Cd₂OSe [#122], (101) slab, top layer half a plane of Cd, then Se, from the bulk band edges | r²SCAN | ionisation energy: 5.84 eV
Gd₄Zr₃O₁₂ [#2], (01-2) slab, top layer 2 O, then O | r²SCAN | occupied surface-state energy relative to the VBM: 0.40 eV | mean in-plane tensile surface stress: 1.7 N/m
corundum-type Mg₄Ta₂O₉ [#165], (10-11) slab, top layer O (out of 3 O), then Mg (out of Mg₂Ta), O (out of 3 O), 2 O (out of 3 O), MgTa (out of Mg₂Ta), 2 O (out of 3 O) and Mg₂Ta, from the bulk band edges | r²SCAN | ionisation energy: 7.14 eV
HfMn₆Sn₆ [#191], (0001) slab, top layer 2 Sn, then Sn and, on the other side, top layer Sn, then 3 Mn | r²SCAN | surface energy averaged over both terminations: 0.81 J m-2 | mean tensile surface stress averaged over in-plane directions: 1.1 N/m
SmZnSn [#194], (10-14) slab, top layer Zn, then Sn, Sn, Zn and 4 Sm | r²SCAN | mean in-plane tensile surface stress: 1.1 N/m
Hg2ZnTe3 [Cc], Te vacancy, site 4a at 0.14 0.08 0.38, in the growth that favours it most | r²SCAN+rVV10 with HSE06 band edges | formation energy at the VBM for charge state +2: 0.89 eV | formation energy at the VBM for charge state 0: 1.46 eV | formation energy at the VBM for charge state -1: 2.31 eV | formation energy at the VBM for charge state -2: 2.72 eV | formation energy at the VBM for charge state -3: 4.12 eV
TbAsSe [#62], (010) slab, top layer TbAsSe, then TbAsSe | r²SCAN | work function: 4.78 eV
RbNaO [#129], (100) slab, top layer half a plane of RbNaO, then RbNaO, from the bulk band edges | HSE06 | electron affinity χ: -0.88 eV